UO(P2O7) in C2/m
functional: HSE06
calculated bandgap: 3.04 eV

ordered CdTe₀.₅Se₀.₅ in R3m, #160
functional: r2SCAN+rVV10
calculated bandgap: 0.62 eV